Computed values

formula & space group & theory & net magnetic moment [μB per atom] \\
\hline
V5MoN6 & P-62m & DFT (r2SCAN) & 0.0 \\
K2CdSiSe4 & Pca21 & r²SCAN+rVV10 & 0.0 \\